Simulation summary

[GGA-PBEsol] CaCu5-type GdCo₅ (remark: not the ground state): mass per unit volume = 9.453 g cm⁻³, average nearest-neighbor distance = 2.469 Å, unit-cell edge length a = 4.842 Å, lattice parameter c = 3.910 Å, mean Co–neighbor distance (6 nearest neighbors) = 2.407 Å; vs measured: density = 8.828 g/cm³ (CaCu5 type, X-ray density), a = 4.974, c = 3.971 Å
[r²SCAN] MnNiSeTe in No. 156, (112̄0)-oriented surface, 5.8 Å thick film (remark: doubtful): WF = 5.17 eV
[LAK] CsCl-type rubidium chloride, (110)-oriented surface, 8.2 Å thick film: valence band maximum below the vacuum level = 5.84 eV
[RPBE] Zn2SSe in R3m (remark: doubtful: it includes the strain energy of another functional's geometry): E_form = -0.67 eV per atom
[GGA-PBE] monoclinic hafnium oxide in No. 14: calculated largest gap near E_F = 4.202 eV, calculated energy gap between occupied and unoccupied states = 4.202 eV; vs measured: band gap = 6.0 eV (monoclinic, approximate)
[GGA-PBEsol] ZrTiSiGe in No. 6: E_form = -0.83 eV per atom
[HSE06+D3(BJ)] Ga₃AlAs₄ in No. 156, (112̄0)-oriented surface, 8.0 Å thick film: calculated lowest direct bandgap = 2.335 eV; vs measured: Ga0.75Al0.25As (alloy, F-43m): band gap = 1.81 eV (film, 300 K, direct, reflectivity)
[GGA-PBE] scheelite-type calcium molybdate in No. 88: unit-cell edge length a = 5.289 Å, lattice parameter c = 11.57 Å; vs measured: a = 5.226, c = 11.43 Å (scheelite, 298 K, X-ray diffraction)
[HSE06@PBE] SiO2, (001) film, about 7 Å thick: calculated band gap = 5.45 eV
[PBE+D3] Sb2S3 in R-3m, sheet, 2 layers: valence band maximum below the vacuum level = 5.94 eV
[GGA-PBE] Ga3AsSb2 in P3m1, (11-20) surface, 4.2 Å film (remark: doubtful: it includes the strain energy of another functional's geometry): E_surf = 0.33 J/m2
[GGA-PBE] zirconium nitride in No. 139, neutral Zr vacancy, 32-atom supercell at +3% (001) epitaxial strain: average DOS within approximately ±0.4 eV of the Fermi level = 0.343 states/eV per atom